Calculated properties

Br2LiO4Sb3 (Amm2), biaxially strained by +1% in the (100) plane | PBEsol | calculated band gap: 1.62 eV
Pd2Sn (Cmc21) | optB88-vdW (remark: doubtful: it includes the strain energy of another functional's geometry) | energy of formation: -0.47 eV/atom
hexagonal Gd2O3, [11-20]–[1-100] shear strain: +1.8% | HSE06+BSE (remark: doubtful: the k-points may have missed a band edge, or a crossing of bands) | energy of the lowest bright exciton: 5.260 eV
SrPdBr6 (R-3) | SevenNet-l3i5 (machine-learned potential) | energy of formation: -0.96 eV/atom